hexagonal Hf3Ti2Ga3 [P63/mcm], (0001)-plane biaxial strain: +2.4% | revPBE (remark: doubtful: the average over energy may be far from the value at the Fermi level itself, and can even change the other way) | density of states within about 0.4 eV of the Fermi level 0.935 states/eV per atom